First-principles data

Task: estimate the DD-PBE0 on HSE06 geometries result for the Ru interstitial (Ru_{i}) in diamond cubic elemental silicon (charge -1, spin 1/2, about D2d symmetry, nucleus: Si with 4 Si at 2.35 to 2.38 Å and 1 Ru at 2.68 Å, 2.68 Å from the atom with the most spin, mean of 2 alike) (remark: the isotropic part lacks core polarization).
Answer: isotropic hyperfine interaction with the ²⁹Si nucleus -1.82 MHz and ²⁹Si anisotropic hyperfine parameter b (with A∥ = a + 2b) -0.29 MHz